TlBa2Nb3O10 (space group P4/mmm, no. 123) by r²SCAN -> hole effective mass mh* in the (001) plane 1.4 mₑ